Computed values

| formula | symmetry | case | functional | remark | energy relative to the I41/amd phase [meV per atom] |
|---|---|---|---|---|---|
| tetragonal AgAu | I41/amd, #141 | started as Fddd | RPA@r2SCAN | - | 0.110 |
| β-quartz O2Si | - | - | r²SCAN | - | -25.89 |
| tetragonal HfO4Zr | I41/a, #88 | - | GGA-PBEsol | - | -21.93 |
| rhombohedral GaMo | R-3m, #166 | - | vdW-DF-C09 | doubtful: it includes the strain energy of another functional's geometry | -99.43 |